First-principles data

Formula & Space group & System & Theory & Cell volume per atom [Å³ per atom] \\
\hline
Y$_3$Pd$_2$Al$_7$ & R$\bar{3}$m & ε_[0001] = +2%, uniaxial & MACE-MPA-0 (machine-learned potential) & 19 \\
Rh$_2$CoNiAl$_4$ & P4mm & - & HSE12 & 12 \\